1. Hg₂Cd₄S₄TeSe [P1]: DFT-r2SCAN hole eff. mass (directional harmonic avg.) 0.198 m0, maximum zone-centre vibrational frequency of the computational cell 281.0 1/cm, mixing energy relative to Cd₂HgS₂Te and Cd₂HgS₂Se in the Cm structure 2.232 meV/atom
2. GaHg₂NaTe₄ [I4̄2m]: mBJ theoretical bandgap 0.83 eV
3. CsKPbF6 [P3m1]: vdW-DF3-opt2 formation energy from the elements -2.51 eV/atom
4. MnLaAs [P4/nmm]: HSE06+D3(BJ) (remark: doubtful) Hill-averaged shear modulus GH 50.58 GPa, E_Hill 124.8 GPa, stiffness matrix element C11 147.2 GPa, stiffness matrix element C12 64.53 GPa, stiffness matrix element C13 43.25 GPa, stiffness matrix element C33 117.3 GPa
5. Ag4TeSe [P4mm]: r2SCAN+D3(BJ) atomic volume 24.9 Å³/atom
6. InAg₂Au [P4/mmm]: DFT-PBEsol (remark: without LO-TO splitting) highest Γ-point phonon frequency 154 1/cm
7. Be₃CdSeTe₃ [Amm2]: mBEEF formation energy from the elements -0.52 eV/atom
8. Z-phase CrTaN, -0.75% biaxial strain in the (001) plane: MACE-MPA-0 (machine-learned potential) strain energy Es 2.286 meV/atom, mean biaxial stress (tension positive) -4.468 GPa
9. CdB₂O₄ [Cccm]: DFT-r2SCAN formation energy from the elements -2.13 eV/atom
10. MoWO₄ [Cmmm], -0.75% uniaxial strain along [001]: DFT-r2SCAN atomic volume 10.9 Å³/atom
11. Hg₅MgSe₄Te₂ [P31m]: SevenNet-l3i5 (machine-learned potential) compression modulus 38 GPa
12. Ni₅Ta [F4̄3m], +2.4% uniaxial strain along [111]: DFT-HSE06 theoretical bandgap 0.00 eV
13. YbCs₂Cl₄ [I4/mmm], -0.75% biaxial strain in the (001) plane: DFT-r2SCAN atomic volume 35.4 Å³/atom
14. Sn₂PbHgTe₄ [P2/m]: r2SCAN-L theoretical bandgap 0.00 eV
15. VNb [Cmmm]: DFT-PBEsol average DOS within approximately ±0.2 eV of the Fermi level 1.521 states/eV per atom, average Fermi velocity 4.157 10⁵ m/s, Drude plasma energy ħω_p averaged over directions 7.584 eV, orientationally averaged ρλ figure of merit 4.356 10⁻¹⁶ Ω m²
16. Cu₂Ru [P3̄m1]: DFT-r2SCAN basal-plane resistivity scaling figure of merit (ρ0λ) 5.487 10⁻¹⁶ Ω m², ρ0λ along c 9.197 10⁻¹⁶ Ω m²